Simulation summary

Q: What does PET-OMat-S (machine-learned potential) give for the (110) surface of WCrFeAl in F-43m (4.1 Å film)?
A: The specific surface energy is 2.28 J/m^2.

Q: What does DFT-r2SCAN give for orthorhombic RbAgH₂Br₄ in I222?
A: The volume is 28.0 Å3/atom.